Simulation summary

Calculations on La4Ag2As4SO (Cm) with SevenNet-0 (machine-learned potential) (remark: doubtful: the cell and its end members may not have kept one structure) yield a mixing enthalpy with respect to C2/m La2AgAs2O and C2/m La2AgAs2S of 37.02 meV/atom.